Calculated properties

r2SCAN predicts that NaLi4F6 (space group Cmcm) has a worst-axis ρ0λ of 274 ×10⁻¹⁶ Ω m² and a spin polarisation of the current of -100 %.
r2SCAN predicts that Ba3Ga2Al3 (space group Cmcm, no. 63) has a worst-axis ρ0λ of 71.9 ×10⁻¹⁶ Ω m².